Simulation summary

Within r2SCAN+rVV10//rev-vdW-DF2, NH$_{2}$NH* → NHNH* + H* on Rh(211) (remark: not checked against measurements; the slab's lower magnetic state isn't used) is found to have an energy change of the surface reaction, each species adsorbed on its own of -0.41 eV. the reaction Mo(N(CH3)2)4* → Mo(CH3NCH2)(N(CH3)2)3* + H* on Mo(110) precovered with 14.3 Si per nm² (1.75 nm² cell) was studied in rev-vdW-DF2 (remark: this method puts whole depositions too far uphill; includes a transfer of charge that depends on the cell, and is probably overstated; an adsorbed state may be short-lived; the surface itself rearranges), where its energy change of the surface reaction, each species adsorbed on its own equals -1.63 eV. Within RPBE//rev-vdW-DF2, the reaction CCHCHCHC(C)CHC* → CCHC(C)CHCHCC* + H* on Ru(0001) precovered with 3.9 CO per nm² (1.02 nm² cell) (remark: not checked against measurements) is found to have an energy change of the surface reaction, each species adsorbed on its own of 0.59 eV. Within rev-vdW-DF2, the surface reaction CH$_{3}$CH(CH$_{2}$)NC(CH$_{3}$)NC(CH$_{2}$)CH$_{2}$_ads → CH$_{3}$C(N)NC(CH$_{2}$)CH$_{2}$_ads + CH$_{3}$CHCH$_{2}$_ads over Cu(111) (remark: not checked against measurements) is found to have an energy change of the surface reaction, each species adsorbed on its own of 0.55 eV. The reaction O-H* + O-HfCl3* → (O)2HfCl2* + HCl (later ligand exchange; following O-H* + HfCl4 → O-HfCl3* + HCl; the grafted Hf is bonded to one O and two OH of the surface) on hydroxylated α-Al$_{2}$O$_{3}$(0001) with 15.3 bridging OH/nm² (1.37 nm² simulation cell) was studied in ωB97M-V//r2SCAN+rVV10 (remark: not checked against measurements), where its reaction energy to the separated products equals 2.20 eV, its reaction energy to the separated products at the best site found equals 1.84 eV, its reaction energy, final state = products on the surface before desorption equals 1.69 eV and its energy required to desorb the gaseous product equals 0.51 eV. the reaction NH* + O* → OH* + N* on Si-terminated hexagonal MoSi2(10-11) was studied in rev-vdW-DF2 (remark: not checked against measurements), where its energy change of the surface reaction, each species adsorbed on its own equals 0.86 eV. Within r2SCAN+rVV10, the reaction O-[C3H9Si]* + Ru(EtCp)2 → O-Ru(EtCp)* + [C3H9Si]EtCp (Ru(EtCp)2 = bis(ethylcyclopentadienyl)ruthenium) at a full inhibitor layer of (dimethylamino)trimethylsilane (bound by SiMe3(NMe2) + H* → SiC3H9* + C2H7N; 2.8 per nm²), less one molecule per cell, on a-SiO$_{2}$ with an OH site density of 4.1 sites/nm² (1.45 nm² periodic slab model) (remark: not checked against measurements; one patch of a glass that a learned potential made; the slab has a lower form) is found to have an E(adsorbed products) − E(separated reactants) of 2.73 eV. Within r2SCAN+rVV10, the reaction [C6H4N3]* + MoO2Cl2 → Cl* + [C6H4N3]MoO2Cl* at a full inhibitor layer of benzotriazole (bound by benzotriazole → C6H4N3* + ½ H2; 5.0 per nm²), less one molecule per cell, on bare TiN(100) (1.78 nm² cell) (remark: not checked against measurements) is found to have an E(adsorbed products) − E(separated reactants) of -0.49 eV.